First-principles data

O vacancy near the interface of amorphous HfO2 on one-layer WSe2, 3.2 Å from interface 1 in a-HfO2, coordinated by 3 Hf by HSE06+D3(BJ) (remark: one site in one model; the defect moves or rebonds away from this site; this method missed its lab check) -> vertical 0 → +1 transition level above the valence band maximum of monolayer WSe2 1.03 eV, E_relax after vertical transition (0 → +1) 0.67 eV, ΔQ (+1/0) 6.5 amu^½ Å